According to GGA-PBE, CuIn2Al3O8 (space group Cm) has a total magnetic moment per atom of 0.01 μB per atom.